First-principles data

slab model of the orthorhombic Pca21 HfO2 (101) surface (free-standing, 8 cation layers), polar axis c, 1×2 cell, with 1 × (O²⁻ added on the positive face and O²⁻ taken off on the negative face) per 73 Å² cell by r2SCAN+rVV10 (remark: not checked against measurements; the k-mesh can miss a band edge) => ionisation energy (polarization's positive face) 6.77 eV, ionisation energy (polarization's negative face) 6.14 eV, electron affinity (polarization's positive face) 2.65 eV, electron affinity (polarization's negative face) 2.02 eV, calculated band gap (counting any surface states) 4.12 eV
Hf0.5Zr0.5O2 with the monoclinic P21/c crystal structure, clamped to the polar phase's (011) plane at -3% biaxial strain, in its own lowest orientation, one quasi-random Hf16Zr16O64 cell by HSE06 on r2SCAN+rVV10 geometries (remark: not checked against measurements) => calculated band gap 5.62 eV
reaction Mo(N(CH3)2)4* → Mo(N(CH3)2)3* + N(CH3)2* on Si-terminated tetragonal MoSi2(112) by rev-vdW-DF2 (remark: this method puts whole depositions too far uphill) => reaction energy (each species adsorbed separately) -3.85 eV
amorphous indium zinc oxide with an atomic In:Zn ratio of 1:2, Zn atom (bonded to 4 O at 1.93 to 2.11 Å), defect-free, quenched sample 2 by r2SCAN with semicore states (remark: such values missed their lab check; a learned potential made the glass) => quadrupole coupling C_Q of ⁶⁷Zn 16.2 MHz
Rh growth on Rh(111) by thermal ALD with alternating Rh(cod)(acac) and Zn(C2H5)2 exposures, doses: 10 Pa for 2 s then 100 Pa for 10 s, with 5 s purges, acac: acetylacetonate, cod: 1,5-cyclooctadiene by a mean-field microkinetic model on r2SCAN+rVV10//rev-vdW-DF2 (worse than guessing on published processes) (remark: this model missed its lab check; the model has no sink for the precursor's carbon, so any that stays limits growth; the slab's lower magnetic state isn't used; the cycles deposit an excess of the co-reactant's metal, with solid C favoured; the co-reactant alone keeps depositing its own metal; the outcome rests on a by-product's vapour pressure, which is very unsure) => net Rh growth per cycle (200 °C) 0.00 atoms/nm²
zinc-blende indium(III) phosphide, Pd_In by DD-RSH-CAM => highest stable charge 1 e
SiO2(101) (α-cristobalite, 4.9 F/nm²), etch step (*O)2SiF2 + COF2(g) → (*O)SiF3 + *OCOF (COF2 breaking the Si-O back bond; once the site has reacted with 1 HF), 1.63 nm² cell by RPBE//r2SCAN+rVV10 (remark: r2SCAN+rVV10 missed its lab check on barriers) => activation barrier (from the adsorbed state) 2.24 eV, transition-state energy (relative to the separated reactants) 2.45 eV, reverse barrier 1.74 eV, overall barrier (largest rise from any state to a later one) 2.45 eV
diamond cubic Si (Fd-3m), interstitial Fe, charge 0, spin 1, about Td symmetry, nucleus: Si with 4 Si at 2.34 to 2.36 Å, 4.74 Å from the atom with the most spin, mean of 4 alike by r2SCAN on HSE06 geometries => net spin on the atom (in its Voronoi cell) 0.001 electrons
Au (gold) (Fm-3m), in shear on (110) along [1-10], other stresses relaxed by RPBE (remark: so low a stress is rough, and there may be a later peak) => true shear stress (at 1.4% shear strain) 0.13 GPa, true shear stress (at 3.5% shear strain) 0.32 GPa, true shear stress (at 7% shear strain) 0.56 GPa, true shear stress (at 10.5% shear strain) 0.69 GPa, true shear stress (at 12.2% shear strain) 0.72 GPa, true shear stress (at 14% shear strain) 0.73 GPa
NiAl (Pm-3m), free-standing 1.21 nm thick (110) film, 6 atomic layers, with 8.6 N atoms/nm² adsorbed in an ordered layer on the top face, 300 K, current along [001] by PBEsol on rescaled r2SCAN geometries (remark: not checked against measurements) => ballistic conductance per width (Fermi level shifted by -0.2 eV) 12.6 G₀/nm, ballistic conductance per width (Fermi level shifted by -0.1 eV) 12.8 G₀/nm, ballistic conductance per width (Fermi level shifted by +0.1 eV) 11.8 G₀/nm, ballistic conductance per width (Fermi level shifted by +0.2 eV) 11.4 G₀/nm
TaSi2 (P6222), Mn migration by the vacancy mechanism, on Ta's site, paired with a vacancy of Ta by RPBE on r2SCAN geometries => magnetic moment of Mn (in the lowest state) 0.0 μB
t-zirconium oxide, C_Zr by r2SCAN with HSE06 band edges (remark: an unsure finite-size correction; the host's gap may be too narrow; the carriers probably lie mostly on the host's atoms) => transition level above valence band (0/-4) 4.47 eV, transition level below conduction band (0/-4) 1.24 eV